DFT-LDA gives rhombohedral ordered K$_{0.5}$Li$_{0.5}$TaO$_3$ (space group R3, rhombohedral) an effective mass of electrons of 0.91 m_0.